First-principles data

- tetragonal Co₂Ga₂Mn₂NiRh (#115): r2SCAN plasma energy 4.21 eV, RMS Fermi velocity 4.83 ×10⁵ m/s, λ × ρ0 14.2 ×10⁻¹⁶ Ω m², lowest Drude plasma frequency 4.20 eV, Drude plasma energy (maximum over directions) 4.21 eV, figure of merit ρλ along the optimal transport axis 13.9 ×10⁻¹⁶ Ω m²
- monoclinic N₄Sc₅Zr (#12): r2SCAN plasma energy 2.70 eV, RMS Fermi velocity 3.62 ×10⁵ m/s, λ × ρ0 25.9 ×10⁻¹⁶ Ω m², lowest Drude plasma frequency 1.83 eV, Drude plasma energy (maximum over directions) 3.64 eV, figure of merit ρλ along the optimal transport axis 14.6 ×10⁻¹⁶ Ω m²
- orthorhombic MoZn₅Zr₆ (#65): r2SCAN plasma energy 2.55 eV, RMS Fermi velocity 2.62 ×10⁵ m/s, λ × ρ0 21.4 ×10⁻¹⁶ Ω m², lowest Drude plasma frequency 1.96 eV, Drude plasma energy (maximum over directions) 2.83 eV, figure of merit ρλ along the optimal transport axis 17.6 ×10⁻¹⁶ Ω m²
- tetragonal Ru₃Ti₂V (#123): r2SCAN plasma energy 3.43 eV, RMS Fermi velocity 4.18 ×10⁵ m/s, λ × ρ0 20.9 ×10⁻¹⁶ Ω m², lowest Drude plasma frequency 3.00 eV, Drude plasma energy (maximum over directions) 3.63 eV, figure of merit ρλ along the optimal transport axis 17.5 ×10⁻¹⁶ Ω m²
- tetragonal CrMn₃Ta₄ (#123): r2SCAN plasma energy 4.31 eV, RMS Fermi velocity 5.59 ×10⁵ m/s, λ × ρ0 15.7 ×10⁻¹⁶ Ω m², lowest Drude plasma frequency 3.78 eV, Drude plasma energy (maximum over directions) 4.55 eV, figure of merit ρλ along the optimal transport axis 14.1 ×10⁻¹⁶ Ω m²
- Mg6FeGa2 (P-62m): r2SCAN plasma energy 4.14 eV, RMS Fermi velocity 5.74 ×10⁵ m/s, λ × ρ0 18.4 ×10⁻¹⁶ Ω m², lowest Drude plasma frequency 3.63 eV, Drude plasma energy (maximum over directions) 5.01 eV, figure of merit ρλ along the optimal transport axis 13.8 ×10⁻¹⁶ Ω m²
- ZrNi9Al2 (P4/mmm): r2SCAN plasma energy 2.74 eV, RMS Fermi velocity 2.33 ×10⁵ m/s, λ × ρ0 19.3 ×10⁻¹⁶ Ω m², lowest Drude plasma frequency 2.27 eV, Drude plasma energy (maximum over directions) 2.95 eV, figure of merit ρλ along the optimal transport axis 16.1 ×10⁻¹⁶ Ω m²
- orthorhombic AgRhZr₄ (#65): r2SCAN plasma energy 3.39 eV, RMS Fermi velocity 4.21 ×10⁵ m/s, λ × ρ0 20.0 ×10⁻¹⁶ Ω m², lowest Drude plasma frequency 3.26 eV, Drude plasma energy (maximum over directions) 3.48 eV, figure of merit ρλ along the optimal transport axis 18.6 ×10⁻¹⁶ Ω m²
- rhombohedral CuPd₃Sr₂ (#166): r2SCAN plasma energy 3.91 eV, RMS Fermi velocity 5.48 ×10⁵ m/s, λ × ρ0 18.8 ×10⁻¹⁶ Ω m², lowest Drude plasma frequency 3.77 eV, Drude plasma energy (maximum over directions) 4.18 eV, figure of merit ρλ along the optimal transport axis 16.8 ×10⁻¹⁶ Ω m²
- orthorhombic SbSnV (#70): r2SCAN plasma energy 1.96 eV, RMS Fermi velocity 2.24 ×10⁵ m/s, λ × ρ0 33.4 ×10⁻¹⁶ Ω m², lowest Drude plasma frequency 1.51 eV, Drude plasma energy (maximum over directions) 2.52 eV, figure of merit ρλ along the optimal transport axis 21.1 ×10⁻¹⁶ Ω m²
- tetragonal H₄HfV₂ (#88): r2SCAN plasma energy 3.13 eV, RMS Fermi velocity 2.64 ×10⁵ m/s, λ × ρ0 14.4 ×10⁻¹⁶ Ω m², lowest Drude plasma frequency 2.83 eV, Drude plasma energy (maximum over directions) 3.27 eV, figure of merit ρλ along the optimal transport axis 13.1 ×10⁻¹⁶ Ω m²
- orthorhombic AlMn₅Rh₆ (#71): r2SCAN plasma energy 2.62 eV, RMS Fermi velocity 2.83 ×10⁵ m/s, λ × ρ0 21.7 ×10⁻¹⁶ Ω m², lowest Drude plasma frequency 2.54 eV, Drude plasma energy (maximum over directions) 2.76 eV, figure of merit ρλ along the optimal transport axis 20.4 ×10⁻¹⁶ Ω m²
- cubic Cu₇Mg (#225): r2SCAN plasma energy 8.33 eV, RMS Fermi velocity 10.4 ×10⁵ m/s, λ × ρ0 7.69 ×10⁻¹⁶ Ω m²
- monoclinic In₃Ni₂Sr₃ (#12): r2SCAN plasma energy 3.83 eV, RMS Fermi velocity 5.70 ×10⁵ m/s, λ × ρ0 19.9 ×10⁻¹⁶ Ω m², lowest Drude plasma frequency 2.89 eV, Drude plasma energy (maximum over directions) 4.36 eV, figure of merit ρλ along the optimal transport axis 15.4 ×10⁻¹⁶ Ω m²
- trigonal AgAl₂Au₂Sc (#164): r2SCAN plasma energy 5.44 eV, RMS Fermi velocity 6.81 ×10⁵ m/s, λ × ρ0 11.9 ×10⁻¹⁶ Ω m², lowest Drude plasma frequency 5.36 eV, Drude plasma energy (maximum over directions) 5.60 eV, figure of merit ρλ along the optimal transport axis 11.8 ×10⁻¹⁶ Ω m²
- cubic In₅S₈ (#216): r2SCAN plasma energy 1.01 eV, RMS Fermi velocity 1.30 ×10⁵ m/s, λ × ρ0 68.8 ×10⁻¹⁶ Ω m², charge-current spin polarization Pj -100 %
- rhombohedral Ir₂Nb₃Ti₃ (#155): r2SCAN plasma energy 3.50 eV, RMS Fermi velocity 3.65 ×10⁵ m/s, λ × ρ0 15.5 ×10⁻¹⁶ Ω m², lowest Drude plasma frequency 3.43 eV, Drude plasma energy (maximum over directions) 3.63 eV, figure of merit ρλ along the optimal transport axis 14.1 ×10⁻¹⁶ Ω m²
- V12Pt3Al (Pmmm): r2SCAN plasma energy 2.08 eV, RMS Fermi velocity 1.57 ×10⁵ m/s, λ × ρ0 19.9 ×10⁻¹⁶ Ω m², lowest Drude plasma frequency 1.74 eV, Drude plasma energy (maximum over directions) 2.37 eV, figure of merit ρλ along the optimal transport axis 16.4 ×10⁻¹⁶ Ω m²
- tetragonal Ga₂MnNb (#123): r2SCAN plasma energy 3.67 eV, RMS Fermi velocity 5.23 ×10⁵ m/s, λ × ρ0 20.3 ×10⁻¹⁶ Ω m², lowest Drude plasma frequency 3.40 eV, Drude plasma energy (maximum over directions) 4.16 eV, figure of merit ρλ along the optimal transport axis 15.6 ×10⁻¹⁶ Ω m²
- tetragonal Al₄Au₃Ca₂Mg (#115): r2SCAN plasma energy 5.70 eV, RMS Fermi velocity 7.29 ×10⁵ m/s, λ × ρ0 11.5 ×10⁻¹⁶ Ω m², lowest Drude plasma frequency 4.89 eV, Drude plasma energy (maximum over directions) 6.06 eV, figure of merit ρλ along the optimal transport axis 10.0 ×10⁻¹⁶ Ω m²
- ZrCoRuSn (F-43m): r2SCAN plasma energy 2.99 eV, RMS Fermi velocity 3.99 ×10⁵ m/s, λ × ρ0 23.4 ×10⁻¹⁶ Ω m²
- orthorhombic BMoW₂ (#63): r2SCAN plasma energy 4.35 eV, RMS Fermi velocity 4.43 ×10⁵ m/s, λ × ρ0 12.2 ×10⁻¹⁶ Ω m², lowest Drude plasma frequency 3.95 eV, Drude plasma energy (maximum over directions) 5.05 eV, figure of merit ρλ along the optimal transport axis 9.22 ×10⁻¹⁶ Ω m²
- MgSn2Sb2 (Cmc21): r2SCAN+rVV10 plasma energy 2.79 eV, RMS Fermi velocity 6.30 ×10⁵ m/s, λ × ρ0 42.5 ×10⁻¹⁶ Ω m², lowest Drude plasma frequency 1.87 eV, Drude plasma energy (maximum over directions) 3.17 eV, figure of merit ρλ along the optimal transport axis 33.0 ×10⁻¹⁶ Ω m²
- monoclinic Pt₂RhTe₆ (#12): r2SCAN+rVV10 plasma energy 2.41 eV, RMS Fermi velocity 4.00 ×10⁵ m/s, λ × ρ0 38.8 ×10⁻¹⁶ Ω m², lowest Drude plasma frequency 2.02 eV, Drude plasma energy (maximum over directions) 2.85 eV, figure of merit ρλ along the optimal transport axis 30.7 ×10⁻¹⁶ Ω m²
- orthorhombic Al₂InSc₂ (#65): r2SCAN plasma energy 3.61 eV, RMS Fermi velocity 4.10 ×10⁵ m/s, λ × ρ0 18.6 ×10⁻¹⁶ Ω m², lowest Drude plasma frequency 3.12 eV, Drude plasma energy (maximum over directions) 4.25 eV, figure of merit ρλ along the optimal transport axis 17.8 ×10⁻¹⁶ Ω m²
- orthorhombic CuNi₁₄Zn (#38): r2SCAN plasma energy 5.48 eV, RMS Fermi velocity 3.49 ×10⁵ m/s, λ × ρ0 7.79 ×10⁻¹⁶ Ω m², lowest Drude plasma frequency 5.09 eV, Drude plasma energy (maximum over directions) 5.80 eV, figure of merit ρλ along the optimal transport axis 6.53 ×10⁻¹⁶ Ω m²
- monoclinic Al₇Ga₂Mo₂ (#12): r2SCAN plasma energy 3.17 eV, RMS Fermi velocity 5.03 ×10⁵ m/s, λ × ρ0 27.6 ×10⁻¹⁶ Ω m², lowest Drude plasma frequency 1.87 eV, Drude plasma energy (maximum over directions) 3.98 eV, figure of merit ρλ along the optimal transport axis 18.8 ×10⁻¹⁶ Ω m²
- hexagonal Hf₂ScZn₆ (#191): r2SCAN plasma energy 4.28 eV, RMS Fermi velocity 4.87 ×10⁵ m/s, λ × ρ0 13.7 ×10⁻¹⁶ Ω m², lowest Drude plasma frequency 3.82 eV, Drude plasma energy (maximum over directions) 5.09 eV, figure of merit ρλ along the optimal transport axis 9.70 ×10⁻¹⁶ Ω m²
- Ba3Au4In7 (C2/m): r2SCAN plasma energy 3.30 eV, RMS Fermi velocity 4.45 ×10⁵ m/s, λ × ρ0 23.5 ×10⁻¹⁶ Ω m², lowest Drude plasma frequency 2.71 eV, Drude plasma energy (maximum over directions) 3.70 eV, figure of merit ρλ along the optimal transport axis 19.6 ×10⁻¹⁶ Ω m²
- Sr2Ag3ZnSn4 (P-4m2): r2SCAN plasma energy 4.70 eV, RMS Fermi velocity 8.07 ×10⁵ m/s, λ × ρ0 18.6 ×10⁻¹⁶ Ω m², lowest Drude plasma frequency 3.41 eV, Drude plasma energy (maximum over directions) 5.23 eV, figure of merit ρλ along the optimal transport axis 15.1 ×10⁻¹⁶ Ω m²
- La3Cu4Ge4 (Immm): r2SCAN plasma energy 3.06 eV, RMS Fermi velocity 4.41 ×10⁵ m/s, λ × ρ0 25.0 ×10⁻¹⁶ Ω m², lowest Drude plasma frequency 2.38 eV, Drude plasma energy (maximum over directions) 3.38 eV, figure of merit ρλ along the optimal transport axis 20.3 ×10⁻¹⁶ Ω m²
- tetragonal AlLiSi₂Th (#119): r2SCAN plasma energy 4.80 eV, RMS Fermi velocity 7.19 ×10⁵ m/s, λ × ρ0 16.6 ×10⁻¹⁶ Ω m², lowest Drude plasma frequency 3.67 eV, Drude plasma energy (maximum over directions) 6.49 eV, figure of merit ρλ along the optimal transport axis 9.87 ×10⁻¹⁶ Ω m²